With DFT (PBEsol), we obtain for a (1 0 0)-oriented Ba2HfS2Se2 surface in I4/mmm (thickness t = 9.8 Å) a surface energy of 0.52 J m⁻².
With r²SCAN+SOC, we obtain for the (100) surface of La2Rh2In in P4/mbm (7.6 Å film) a surface energy of 0.97 J m⁻².
With rVV10, we obtain for a Cl dopant on a S site (site 2 of 4) in MoS8SnW2 in P-6m2 (1 of 24 replaced) a density of states within about 0.4 eV of the Fermi energy of 0.282 states/eV per atom.
With HSE06 hybrid DFT, we obtain for C3N4Ti2W5 in P3m1 a density of states within about 0.4 eV of the Fermi energy of 0.272 states/eV per atom.
Calculations on Mo5V2 in C2/m with PET-OMAD-S (machine-learned potential) yield an atomic volume of 14.6 Å^3/atom.
With DFT-LDA, we obtain for 1T-Te2Zr in P-3m1 a density of states within about 0.4 eV of the Fermi energy of 0.333 states/eV per atom.
With HISS+SOC, we obtain for a (1 0 0)-oriented Br5InNa4 surface in I4/m (thickness t = 14.4 Å) a CBM depth below vacuum of 1.74 eV.
Calculations on HfSn4S6Se4 in P3m1 with rVV10 yield a calculated max. energy gap near EF of 0.315 eV and a calculated E_LUMO − E_HOMO of 0.315 eV.
Calculations on CoIrTe2Y7 in Cm with r2SCAN meta-GGA yield a density of states within about 0.4 eV of the Fermi energy of 0.799 states/eV per atom and an E_mix (ref. Y7Co2Te2 and Y7Ir2Te2, both Imm2) of 1.804 meV/atom.
Calculations on the (010) surface of Rb4IrO4 in C2/m (9.7 Å film) with HSE03 yield a CBM depth below vacuum of 2.55 eV.
Calculations on a (1 0 0)-oriented BiIn3Se surface in P21/m (thickness t = 13.0 Å) with r2SCAN meta-GGA yield a surface energy of 0.45 J m⁻².
Calculations on a (0 1 0)-oriented Cl6HgPdTl2 surface in C2/m (thickness t = 10.2 Å) with DFT-LDA yield a calculated smallest direct gap of 1.407 eV.
With PET-OMAD-S (machine-learned potential), we obtain for CaMg5La2 in I4/mmm an enthalpy of formation of -0.11 eV atom⁻¹.
With HISS, we obtain for a thin film exposing the (010) face of MgO4Os (thickness ≈ 13 Å, indexed as {110} in the underlying tetragonal cell, S substituted for the outermost O) (remark: doubtful: the k-mesh, or the interpolation on it, may be too coarse) a magnetic moment per atom of 0.14 μ_B/atom.
With PET-OMat-S (machine-learned potential), we obtain for a (11-20)-oriented AuC2Li surface in P-6m2 (thickness t = 13.1 Å) a surface energy of 0.19 J m⁻².
With HSE06 hybrid DFT, we obtain for CdCl6V2 in C2/m (remark: not the ground state) a calculated max. energy gap near EF of 3.328 eV, a calculated E_LUMO − E_HOMO of 3.328 eV and a maximum site-projected spin moment of 2.643 μ_B.
Calculations on Li substituting for V in A15 V3Pd in Pm-3n (1 in 24) with r2SCAN meta-GGA yield a ΔE_sub of 0.86 eV.
With DFT (PBEsol), we obtain for a Cd dopant on an Al site (site 2 of 2) in ordered Sc3In0.25Al0.75 in P4/mmm (1 of 6 replaced) a ΔE_sub of 0.44 eV.
Calculations on a Cl dopant on an O site (5-fold site) in MgO6Sr2Te in C2/m (1 of 24 replaced) with HSE06 hybrid DFT yield a ΔE_sub of 4.12 eV.
Calculations on ordered Mg2Zr0.5Ti0.5O4 in P-1 with r2SCAN meta-GGA (remark: doubtful) yield an electron effective mass of 3.51 m₀.
Calculations on AlAu2Hf in P63/mmc with HSE06 hybrid DFT yield a calculated band gap of 0.00 eV.
With WC, we obtain for the (100) surface of CaPd2InGa in P4/nmm (8.7 Å film) (remark: doubtful: it includes the strain energy of another functional's geometry) a surface energy of 0.99 J m⁻².
Calculations on a Sc dopant on a Hf site in vacancy-ordered double perovskite Cl6HfRb2 (1 of 4 replaced) with BLYP (remark: doubtful: it includes the strain energy of another functional's geometry) yield a ΔE_sub of 1.74 eV.
With r2SCAN meta-GGA, we obtain for an O dopant on a F site (2-fold site) in AlF6In2 in C2/m (dopant: O, 8.33%) a mean separation between the doped site and its nearest neighbour (NN) of 1.789 Å and an atomic volume change ΔΩ/Ω0 of 1.654 %.
With WC, we obtain for a (1 1 0)-oriented CdF2 surface in P42/mnm (thickness t = 14.5 Å) a VBM depth below vacuum of 8.07 eV. In the lab, CdF2 (Fm-3m) shows an ionisation energy of 11.7 eV (photoemission threshold, Ar-sputtered and annealed surface, UPS).
With DFT (PBEsol), we obtain for a Bi dopant on a Sb site in ordered In0.75Al0.25P0.75Sb0.25 in Pm (1 of 4 replaced) a ΔE_sub of 0.52 eV.
Calculations on a (1 0 0)-oriented MgZr3 surface in Pmmn (thickness t = 10.3 Å) with DFT-LDA yield a calculated band gap of 0.00 eV.
Calculations on a (11-20)-oriented AsCuGeS surface in R3m (thickness t = 5.7 Å) with DFT-LDA yield a density of states within about 0.2 eV of the Fermi energy of 0.364 states/eV per atom.
With r2SCAN meta-GGA, we obtain for a (0 0 1)-oriented AuBiTe surface in P213 (thickness t = 13.8 Å) a mean NN distance of 2.844 Å, a slab thickness between the outermost nuclei of 12.46 Å and a minimum nearest-neighbour distance of 2.803 Å.
With HSE06 hybrid DFT, we obtain for F substituting for O (4-fold site) in Mg2V2O7 in C2/m (1 in 21) a unit-cell edge length a of 6.366 Å, a lattice constant b of 8.621 Å, a lattice parameter c of 4.965 Å, a mean separation between the doped site and its nearest neighbour (NN) of 1.954 Å and an atomic volume change ΔΩ/Ω0 of 0.544 %.
Calculations on a thin film exposing the (110) face of CFLaN2 (slab thickness of about 13 Å, indexed in the ordered cell, F atoms nearest the surface replaced with H) with HSE06 hybrid DFT yield a calculated smallest direct gap of 4.064 eV.
Calculations on the (110) surface of RaSrCdSb2 in Cmc21 (9.4 Å film) with HISS yield a VBM depth below vacuum of 3.35 eV.